Formula  Case  Functional  Combined contribution of all lanthanum atoms to the net spin magnetisation [electrons]  Combined contribution of all nitrogen atoms to the net spin magnetisation [electrons]  Combined contribution of all oxygen atoms to the net spin magnetisation [electrons]
hexagonal La2O3  N incorporated on the O sublattice adjacent to N incorporated on the O sublattice, charge +2, spin 1, on the O site with 6 La at a mean 2.73 Å and the O site with 4 La at a mean 2.39 Å, about Cs symmetry  PBEsol on HSE06 geometries  0.31  1.53  0.17